First-principles data

With r²SCAN+rVV10, we obtain for CuLaSrTeS$_{2}$ (Cmcm, no. 63) a nearest neighbours (Cu–S) of 2.33 Å, a nearest neighbours (Cu–Te) of 2.64 Å, a nearest neighbours (La–S) of 2.88 Å and a nearest neighbours (Sr–S) of 3.04 Å.
Calculations on LaAuH (P4/nmm) with r2SCAN yield a states at the Fermi level of 0.50 per eV per atom.
Calculations on Ca2IrGe3 (Fmmm) with r2SCAN yield a wavelength (dip in reflectance) of 520 nm and a reflectance (dip in reflectance) of 38 %.
Calculations on ZnPd$_{2}$Ca$_{3}$ (Pnma, no. 62) with r2SCAN yield a states at the Fermi level of 0.46 per eV per atom.
With r2SCAN, we obtain for SrTc2F11 (I4/mcm) a net magnetic moment of 0.00 μB per atom.
Calculations on NdAuAs2 (Pnma) with r2SCAN yield an interband ε2 (3 eV) of 18 and an interband ε2 (5 eV) of 9.1.
Calculations on Al$_{8}$Ag$_{3}$Ba$_{3}$ (Immm, no. 71) with r2SCAN yield a plasma frequency of 2.98 eV, a rms Fermi velocity of 5.20 ×10⁵ m/s, a resistivity times mean free path of 30.2 ×10⁻¹⁶ Ω m², a lowest plasma frequency of 2.86 eV, a highest plasma frequency of 3.14 eV and a resistivity times mean free path along best axis of 26.4 ×10⁻¹⁶ Ω m².
Calculations on NaTl2NpBr8 (P2/m) with r²SCAN+rVV10 yield a calculated band gap of 0.00 eV.
Calculations on chromium monogermanide (CrGe) (P2$_{1}$3, no. 198) with r2SCAN yield a mean Bader charge (Cr) of 0.62 e and a mean Bader charge (Ge) of -0.62 e.
Calculations on CuBr (Fm-3m) with r²SCAN with spin–orbit coupling yield a valence spin splitting of 0.00 meV, a valence spin splitting coefficient α of 0.00 eV Å, a conduction spin splitting of 0.00 meV and a conduction spin splitting coefficient α of 0.00 eV Å.
Calculations on Al$_{8}$Cu$_{4}$Th (I4/mmm, no. 139) with r2SCAN yield a colour CIELAB (L*) of 85, a colour CIELAB (a*) of 0.00, a colour CIELAB (b*) of 0.00 and a colour CIELAB (C*) of 1.
Calculations on ZnAu$_{3}$Pd (P$\bar{1}$, no. 2) with r2SCAN yield an elastic constant (C24) of -7.2 GPa, an elastic constant (C25) of -1.8 GPa, an elastic constant (C26) of -0.5 GPa, an elastic constant (C34) of 6.5 GPa, an elastic constant (C35) of -3.8 GPa and an elastic constant (C36) of 12.5 GPa.
Calculations on Ru$_{5}$ZrSc$_{4}$ (P4/mmm, no. 123) with r2SCAN yield a unscreened plasma energy of free electrons of 6.63 eV, a least unscreened plasma energy over polarisations of 6.33 eV, a lowest plasmon of 11.32 eV, a sunlight absorbed by an opaque piece of 42 %, a daylight through a 10 nm film of 31 % and a width of hyperbolic range of 0.00 eV.
Calculations on Li$_{4}$PN$_{3}$ (Cc, no. 9) with r2SCAN yield an electron mass (at 4° from c) of 0.47 m_e, an electron mass (along b) of 0.57 m_e and an electron mass (at 4° from the normal to the bc plane) of 0.83 m_e.
Calculations on AlHf$_{4}$C$_{3}$ (P6$_{3}$/mmc, no. 194) with r2SCAN yield a field gradient Vzz (Al) of -5.01 ×10²¹ V/m², a field gradient's asymmetry (Al) of 0.00, a quadrupole coupling size (Al) of 17.8 MHz and a highest NQR line (Al) of 5.33 MHz.
Calculations on RhI3 (C2/m) with r²SCAN+rVV10 yield an electrons per atom (filled shells, Rh 4d) of 8.0, a band centre from the valence band top (filled shells, Rh 4d) of -2.33 eV, an electrons per atom (filled shells, I 5p) of 5.1 and a band centre from the valence band top (filled shells, I 5p) of -2.54 eV.